Simulation summary

With spin-polarised G0W0 from r²SCAN, we obtain for CdI2-type TiCl2 (P-3m1) (start: r²SCAN) an E(lowest empty d) − E$_{CBM}$ (G0W0, r2SCAN starting point) of 0.00 eV.
Calculations on tetragonal strontium chromium oxide SrCrO$_{2}$ (P4/mmm) (start: r²SCAN) with spin-polarised G0W0 from r²SCAN yield an E(lowest empty d) − E$_{CBM}$ (G0W0, r2SCAN starting point) of 0.47 eV.
Calculations on tetragonal strontium manganese hafnium oxide Sr$_{2}$MnHfO$_{6}$ (I4/m) with spin-polarised G0W0 from r²SCAN yield an E(lowest empty d) − E$_{CBM}$ (G0W0, r2SCAN starting point) of 0.00 eV.
Calculations on alpha-CrSr$_{2}$O$_{4}$ (I4/mmm) (start: r²SCAN) with spin-polarised G0W0 from r²SCAN yield an E(lowest empty d) − E$_{CBM}$ (G0W0, r2SCAN starting point) of 0.00 eV.
With spin-polarised G0W0 from r²SCAN, we obtain for triclinic iron palladium fluoride FePdF$_{5}$ (P-1) (start: r²SCAN) an E(lowest empty d) − E$_{CBM}$ (G0W0, r2SCAN starting point) of 0.00 eV.
With spin-polarised G0W0 from r²SCAN, we obtain for ZnMn(CO3)2 (R-3) (start: r²SCAN) an E(lowest empty d) − E$_{CBM}$ (G0W0, r2SCAN starting point) of 0.60 eV.
With spin-polarised G0W0 from r²SCAN, we obtain for monoclinic lanthanum copper oxide LaCu$_{2}$O$_{4}$ (C2/c) (start: r²SCAN) an E(lowest empty d) − E$_{CBM}$ (G0W0, r2SCAN starting point) of 0.00 eV.